Simulation summary

galena (lead sulphide) by HSE06 → calculated direct gap Eg,dir 0.723 eV; vs measured: smallest direct gap 0.41 eV (rocksalt, 300 K)
OsNi₃B₄ [Pm] by MS2 → DOS within ~0.4 eV of EF 0.343 states/eV per atom
LuTlPI, substitutional S on the I site (SI) in a sheet, doped with 25% sulfur by GGA-PBE (remark: doubtful) → E_vac − EF 5.2 eV
2H-tungsten telluride [P6₃/mmc], nanosheet, 1 monolayer by rev-vdW-DF2 → mean nearest-neighbour (NN) spacing 2.734 angstrom, thickness d from the bottommost to the topmost atom 3.641 angstrom, lattice parameter a 3.533 angstrom
NbW₃(010) slab [Cmmm], 4.5 Å thick film by GGA-PBE → E_vac − EF 4.6 eV
FePtNi₆ [Fm-3m], substitutional Ag on the Pt site (AgPt), 1/4 substitution by MACE-MPA-0 (machine-learned potential) → substitution energy 1.5 eV
CaF2-type nickel disilicide(111) slab, 12.6 Å thick film by GGA-PBE → E_vac − EF 4.6 eV; vs measured: NiSi2 (Fm-3m): work function 5.03 eV
Ga₂TeSe [Cm], nanosheet, 1 monolayer by PBE+D3(BJ) → mean nearest-neighbour (NN) spacing 2.517 angstrom, thickness d from the bottommost to the topmost atom 3.448 angstrom, lattice parameter a 3.932 angstrom, b 9.904 angstrom
Zn₅S₄Se(010) slab [Cm], 5.7 Å thick film by GGA-PBEsol → calculated direct gap Eg,dir 2.359 eV
tin(IV) sulfide(110) slab [I-42d], 10.9 Å thick film by rVV10 → electron affinity (EA) 5.2 eV; vs measured: SnS2 (P-3m1): electron affinity 4.16 eV (single crystal, 300 K, slight surface contamination, possible band bending, XPS and IPES)
Ba3Zr2SnO9 [Cmmm] by PBE+U (remark: doubtful) → average electron effective mass 0.64 m₀
HfTi₃O₈ [Cmmm], substitutional N on the O site (NO) (site 2 of 3), doped with 6.25% nitrogen by GGA-PBEsol (remark: doubtful) → max. atomic spin moment ms 0.232 Bohr magnetons
VWSi [P-62m] by LAK (remark: doubtful: it includes the strain energy of another functional's geometry) → ΔHf -0.3 eV/atom
MoSSe [P6₃mc], nanosheet, 3L by LDA → calculated direct gap Eg,dir 0.449 eV
La₂NiSi₃(11-20) slab [P-6m2], 6.0 Å thick film by LDA → mean nearest-neighbour (NN) spacing 2.523 angstrom, film thickness t from the outermost nuclear positions 4.186 angstrom, shortest interatomic distance 2.196 angstrom
Bi₂Sb₂SeTe₅, neutral Te vacancy (VTe) (site 3 of 5) in a sheet, 20 atoms per supercell by GGA-PBE → calculated E_gap (HOMO-LUMO) 0.000 eV
GeSiO4 [P21/c] by GGA-PBE → ΔHf -2.1 eV/atom
PtSeTe(11-20) slab [P3m1], 7.9 Å thick film by GGA-PBE → surface energy γ 0.8 J/m²
Bi₂Sb₂SSe₅ [Pm] by PBE+D3(BJ) → calculated band-gap energy 0.2 eV
wurtzite zinc(II) sulfide(10-10) slab [P6₃mc], 16.7 Å thick film by LAK → ionization energy 6.4 eV; vs measured: ZnS (phase not stated): ionisation energy 7.5 eV
HfTiCSi(010) slab [Pmc2₁], 9.6 Å thick film by r²SCAN → DOS within ~0.2 eV of EF 0.451 states/eV per atom
Zn₄Te₃Se [Amm2] by GGA-PBEsol → ΔHf -0.4 eV/atom
hafnium zirconate(100) slab [Cmmm], 6.8 Å thick film by GGA-PBEsol → surface energy γ 0.9 J/m²
Nb₂Cr₂CN(010) slab [P2₁/m], 6.1 Å thick film by GGA-PBEsol (remark: doubtful) → mean nearest-neighbour (NN) spacing 2.002 angstrom, film thickness t from the outermost nuclear positions 4.653 angstrom